DFT results

Within PBEsol, Reuss's bound at 300 K, Nd3Te4 [I-43d, No. 220] is found to have a Reuss bulk modulus at 300 K by PBEsol of 57.7 GPa.